Calculations on NaTl4ScO4 (I-4, No. 82) with HSE06 hybrid DFT yield a calculated minimum direct band gap of 3.07 eV.